Q: What does HSE give for a vacancy–H defect pair (Vac_O–H_i) in corundum (aluminum oxide) (charge 0, spin 1/2, about C1 symmetry, nucleus: Al with 1 H at 1.65 Å and 5 O at 1.85 to 2.00 Å, 3.43 Å from the atom with the most spin) (remark: this charge is never the stable one; the isotropic part lacks core polarization)?
A: The smallest-magnitude principal component of A(²⁷Al) is 231 MHz, the intermediate-magnitude principal value of the ²⁷Al hyperfine tensor is 231 MHz and the aluminum-27 A-tensor principal value with the largest magnitude is 265 MHz.

Q: What does HSE give for C on N's site in wurtzite AlN (P63mc) (charge +2, spin 1/2, about Cs symmetry, nucleus: Al with 3 N at 1.81 Å and 1 C at 2.00 Å, 2.0 Å from the atom with the most spin) (remark: this charge is never the stable one; the ground state is unsure; the isotropic part lacks core polarization)?
A: The smallest-magnitude principal component of A(²⁷Al) is -8.77 MHz, the intermediate-magnitude principal value of the ²⁷Al hyperfine tensor is -10.8 MHz and the aluminum-27 A-tensor principal value with the largest magnitude is -12.2 MHz.